| Crystal | Case | Method | Remark | E(OH beside 2 trapped e⁻) − E(hydride) at charge -1 [eV] |
|---|---|---|---|---|
| interstitial H in non-crystalline In2O3 | mean of the values at the individual sites | HISS | a learned potential made the glass; not checked against measurements; some of its traps are shallow in r2SCAN, and may ionise in a larger cell | -0.43 |